## bare monoclinic HfO2(-111), surface Hf atom (bonded to 5 O, and to O of the adsorbate; 1.1 Å below the adsorbate-free surface's top heavy atom) beside intact adsorbed CF3COOH, coverage 0.76 per nm²
HSE06 ΔSCF on r2SCAN+rVV10 geometries results
remark: its lab check passed, but had no case like this; its calibration, in a metal, may not carry over; at best metastable, as a reacted form is lower; a bond of the surface opens; less sure for a transition metal in a compound
E<sub>B</sub>(Hf 4f7/2) (adsorbate-free surface E<sub>vac</sub> = 0, calibrated to one experimental line): 21.52 eV